O-vacancy defect near the interface of an amorphous HfO$_2$ film on amorphous In$_3$GaZn$_2$O$_8$, a-In$_3$GaZn$_2$O$_8$ side, 2.9 Å from interface 1, local coordination 2 Ga + 2 In by DFT-HSE06 (remark: one site in one model; one charge is only metastable; the glass itself may hold the carrier; a charge may be bound only by the small cell; this method missed its lab check) → transition level above valence band of amorphous In3GaZn2O8 (+1/0) 2.33 eV, transition level below conduction band of amorphous In3GaZn2O8 (+1/0) -0.07 eV, transition level above valence band of amorphous HfO2 (+1/0) 2.63 eV, transition level below conduction band of amorphous HfO2 (+1/0) 2.93 eV